Calculated properties

crystal	symmetry	system	method	remark	result
tetragonal Mn2VSi	No. 123	+3% equibiaxial strain in (001)	DFT (r2SCAN)	doubtful	density of states within about 0.2 eV of the Fermi level 0.584 states/eV per atom; mean Fermi velocity 3.435 10⁵ m/s; spin polarisation near the Fermi level -36.63 %; largest spin moment on one atom 2.659 μB
rhombohedral BiInSe2	No. 160	uniaxial strain ε = +1% along [1-100]	rVV10	doubtful: the gap is so narrow that the bands may be inverted	hole mass (harmonic mean over directions) 0.124 m_e